Calculated properties

According to anisotropic Eliashberg theory in r2SCAN, Nb₄O₅Ti (#123) (spin-orbit: if heavy) has an anisotropic Eliashberg T_c (r2SCAN, with any spin-orbit correction) of 1.2 K.

At the anisotropic Eliashberg theory in r2SCAN level, C₅ScTi₄ (#87) (spin-orbit: if heavy) shows an anisotropic Eliashberg T_c (r2SCAN, with any spin-orbit correction) of 0.0 K.

At the anisotropic Eliashberg theory in r2SCAN level, Y2Rh3Cu (R-3m) (spin-orbit: if heavy) shows an anisotropic Eliashberg T_c (r2SCAN, with any spin-orbit correction) of 0.3 K.

At the anisotropic Eliashberg theory in r2SCAN level, N₅NbTi₄ (#87) (spin-orbit: if heavy) shows an anisotropic Eliashberg T_c (r2SCAN, with any spin-orbit correction) of 14.6 K.

According to anisotropic Eliashberg theory in r2SCAN, YIn4O6 (I4/mmm) (spin-orbit: if heavy) has an anisotropic Eliashberg T_c (r2SCAN, with any spin-orbit correction) of 0.2 K.

At the anisotropic Eliashberg theory in r2SCAN level, C14 Laves phase ScTc2 (P63/mmc) (spin-orbit: if heavy) shows an anisotropic Eliashberg T_c (r2SCAN, with any spin-orbit correction) of 19.8 K.

At the anisotropic Eliashberg theory in r2SCAN level, Al₂B₃ (#166) shows an anisotropic Eliashberg T_c (r2SCAN, with any spin-orbit correction) of 3.0 K.

At the anisotropic Eliashberg theory in r2SCAN level, LaSi₈Sr₃ (#115) (spin-orbit: if heavy) shows an anisotropic Eliashberg T_c (r2SCAN, with any spin-orbit correction) of 0.5 K.